Calculated properties

At the ωB97X-D3(BJ) level, the pre-reactive complex for the protonolysis reaction Ta(CH₃)₃Cl₂ + HCl → Ta(CH₃)₂Cl₃ + CH₄ in the gas phase (singlet) shows a H–C separation for the bond created by the reaction of 3.36 Å and a H–C Mayer BO (bond made in the reaction) of 0.00.